compound & symmetry & system & method & remark & result \\
\hline
monoclinic ZrO$_2$ & - & Ti–vacancy complex (Ti$_{\mathrm{Zr}}$–V$_{\mathrm{O}}$), charge +1, spin 1/2, on the O site with 3 Zr at a mean 2.09 Å, about C1 symmetry, nucleus: Ti with 6 O at 1.95 to 2.33 Å, part of the defect and with the most spin & DD-PBE0 on HSE06 geometries & transition-metal guests' couplings missed their lab check; much of the isotropic part may be the PAW potential's error; the orbital term is left out, and may be large & ⁴⁷Ti isotropic hyperfine coupling constant 24.5 MHz \\
antiferrodistortive SrTiO$_3$ & - & Ti-site Pd, charge -2, spin 1, about Ci symmetry, nucleus: Ti with 6 O at 1.80 to 2.02 Å, 3.89 Å from the atom with the most spin, mean of 2 alike & HSE06 & hardly checked against measurements for such a metal; much of the isotropic part may be the PAW potential's error; some of the distortion may be the host's own; the orbital term is left out, and may be large & ⁴⁷Ti isotropic hyperfine coupling constant -3.31 MHz \\
HfZrO$_4$ & Pc & N–Ti complex (N$_{\mathrm{O}}$–Ti$_{\mathrm{Hf}}$), polar orthorhombic phase, Hf and Zr in alternate (001) planes, charge 0, spin 1/2, on the O site with 2 Hf and 1 Zr at a mean 2.11 Å, about C1 symmetry, nucleus: Ti with 1 N at 1.94 Å and 6 O at 2.02 to 2.32 Å, part of the defect, 1.94 Å from the atom with the most spin & DD-PBE0 on HSE06 geometries & transition-metal guests' couplings missed their lab check; this charge is never the stable one & ⁴⁷Ti isotropic hyperfine coupling constant 4.38 MHz; A$_{dip}$(⁴⁷Ti) (A∥ = A$_{iso}$ + 2A_dip) -0.38 MHz \\
MgO & Fm-3m & Ti on Mg's site, charge 0, spin 1, about C2h symmetry, nucleus: Ti with 6 O at 2.14 to 2.19 Å, part of the defect and with the most spin & DD-PBE0 on HSE06 geometries & transition-metal guests' couplings missed their lab check; much of the isotropic part may be the PAW potential's error; the orbital term is left out, and may be large & ⁴⁷Ti isotropic hyperfine coupling constant 41.2 MHz \\